Computed values

Within r²SCAN, IrBiKO$_6$ (space group Imm2, #44) is found to have a V/N of 15.8 Å^3/atom.
Within r²SCAN+rVV10, Bi$_{16}$Te$_{23}$ (space group R3m, #160) is found to have a V/N of 35.4 Å^3/atom.